Simulation summary

B₆C (No. 166), Ge_C, 1 out of 8 by PET-OMAD-S (machine-learned potential) → substitution energy E_sub 0.60 eV
LuSbI₆ (No. 5), two-dimensional (2D) nanosheet, 1 layer thick by r2SCAN+D3(BJ) → cleaving energy 0.17 J/m²
ordered In₀.₈₇₅Ga₀.₁₂₅As (No. 119) by r²SCAN → theoretical gap between the highest occupied and lowest unoccupied levels 0.079 eV
D019 WIr₃ (No. 194), Fe_W, 1 out of 6 by GAM (remark: doubtful: it includes the strain energy of another functional's geometry) → substitution energy E_sub 0.60 eV
Fe6SiSnGe (P-6) by PBEsol → ρ_calc 8.106 g/cm³, mean distance to the closest neighbouring atom 2.381 Å, a-axis lattice constant 6.549 Å, unit-cell parameter c 3.058 Å, mean bond length at the Ge site for 9-fold coordination 2.452 Å, mean bond length at the Sn site for 9-fold coordination 2.617 Å
RbNiBr3 (P63/mmc), neutral F interstitial, 30-atom cell, from the pure elements by r²SCAN (remark: not the ground state) → ΔEf -0.36 eV
CsCoF₃ (No. 194) by HSE06 → largest atomic spin magnetic moment 2.720 Bohr magnetons
ordered Cd₀.₂₅Hg₀.₇₅Te (No. 31) by PBEsol → E_f -0.19 eV per atom